First-principles data

formula	space group	case	functional	remark	result
tetragonal Fe₅CoNi₄	No. 123	-	PET-OMat-S (machine-learned potential)	-	heat of formation -0.04 eV/atom
monoclinic AgCd₂GaS₂Se₂	No. 6	Ge dopant on a Ga site, 1 out of 4	DFT (LDA)	doubtful: it includes the strain energy of another functional's geometry	energy of substitution 0.70 eV
tetragonal Co₄Pt₄Ni(110)	No. 139	11.2 Å thick layer	PBEsol+DMFT	-	computed E_g 0.00 eV
Sc3CoAl5	Amm2	Ir substituting for Co, 1 in 4	optPBE-vdW	-	near-Fermi-level density of states (DOS, window half-width ≈ 0.4 eV) 0.543 states/eV per atom
tetragonal AuAgIn	No. 107	-	WC	doubtful: it includes the strain energy of another functional's geometry	heat of formation -0.07 eV/atom
orthorhombic RbTl₃I₄	No. 65	neutral Rb vacancy defect, 32-atom host supercell	DFT-r2SCAN	-	avg. 1NN radial relaxation around the defect (+ outward, − inward) 0.035 angstrom; maximum displacement of a host atom from its unrelaxed position 0.095 angstrom
hexagonal Ca₂Cu₃Zn	No. 194	-	MACE-MPA-0 (machine-learned potential)	-	V/N 18.3 Å^3/atom
trigonal ZrTiNb₂N₄	No. 156	-	PBEsol+DMFT	-	largest lasting magnetic moment of any d shell in the paramagnetic regime 0.112 μB; maximum short-time (τ = 0) d-shell moment 1.573 μB
orthorhombic HgZn₅S₃Se₃	No. 25	neutral Hg-on-S antisite (site 3 of 3), 24-atom host supercell	DFT-HSE06	-	computed largest E_g near the Fermi energy 0.233 eV; computed occupied-unoccupied gap 0.233 eV
rhombohedral Y₄Ru₂Ag	No. 166	-	r2SCAN+SOC	doubtful: it includes the strain energy of another functional's geometry	heat of formation -0.32 eV/atom
tetragonal Ta₄N₅	No. 87	-	r2SCAN+SOC	-	near-Fermi-level density of states (DOS, window half-width ≈ 0.2 eV) 0.164 states/eV per atom
monoclinic GaAlNSb(010)	No. 9	7.5 Å thick layer	LDA (VWN)	doubtful: it includes the strain energy of another functional's geometry	surface energy 0.79 J/m2
2H-MoTe2	P63/mmc	Sc substituting for Mo, 1 in 8	optB88-vdW	doubtful: the moment doesn't fit the electron count, so bands are partly filled on this k-mesh	total spin moment m_s of the cell 0.591 μB; highest spin moment of any atom 0.122 μB
monoclinic Ba₂LuBiO₆	No. 12	Ge dopant on a Bi site, 1 out of 4	MS1	-	computed largest E_g near the Fermi energy 1.949 eV; computed occupied-unoccupied gap 0.115 eV
EuAu2Ge2	Fmmm	-	SevenNet-l3i5 (machine-learned potential)	-	V/N 21.6 Å^3/atom
trigonal Al₅InAs₆	No. 157	-	GFN1-xTB (tight binding)	-	isotropic shear modulus μ (Hill approximation) 20.80 GPa; Hill-averaged Young's modulus 56.47 GPa; energy of mixing ΔE_mix (reference states: InAs and AlAs, both in space group P63mc) -151.4 meV/atom; polycrystalline Poisson's ratio ν (Hill average) 0.358; estimated Vickers hardness (empirical correlation) 3.140 GPa; longitudinal wave speed c_L in a polycrystal 4.648 km s⁻¹
tetragonal CsAlTe₂(101)	No. 140	13.9 Å thick layer	DFT-HSE06	-	computed E_g 3.03 eV
monoclinic Y₆ScInN₈	No. 10	neutral Sc self-interstitial, 32-atom cell, chemical potentials of the pure elements	revTPSS	doubtful: it includes the strain energy of another functional's geometry	E_form 4.66 eV
Ba2AuCu	R3m	(11-20) surface, 4.5 Å film	DFT (LDA)	-	surface energy 0.86 J/m2
tetragonal NbPd₆Zn	No. 123	neutral Pd vacancy defect (next to 2 Nb, 8 Pd and 2 Zn), 32-atom host supercell	r2SCAN+rVV10	-	near-Fermi-level density of states (DOS, window half-width ≈ 0.4 eV) 0.424 states/eV per atom
rhombohedral NaCa₂AgBr₆	No. 146	Lu dopant on a Ca site (site 1 of 2), 1 out of 6	vdW-DF-C09	doubtful: it includes the strain energy of another functional's geometry	energy of substitution 2.56 eV
monoclinic HfGe₂SiO₈	No. 12	Sn dopant on a Ge site, 1 out of 4	DFT-PBEsol	-	energy of substitution 0.31 eV
Co2Pt5Ni5	C2/m	Ag substituting for Pt (next to 8 Ni and 4 Pt), 1 in 15	PET-OMat-S (machine-learned potential)	-	energy of substitution 0.70 eV
ScZr5N6	C2/m	Hf substituting for Zr (site 3 of 3), 1 in 15	DFT-HSE06	-	energy of substitution 0.09 eV